Calculated properties

Q: What does B3LYP give for tetragonal SnPbSe2 (P4/mmm, #123) (remark: doubtful: it includes the strain energy of another functional's geometry)?
A: The energy of mixing ΔE_mix (reference states: PbSe and SnSe, both in space group Fm-3m) is 9.313 meV/atom.

Q: What does DFT-PBE give for cubic SnPb3Se4 (Pm-3m, #221) (remark: doubtful: the cell and its end members may not have kept one structure)?
A: The energy of mixing ΔE_mix (reference states: PbSe and SnSe, both in space group Fm-3m) is 4.838 meV/atom.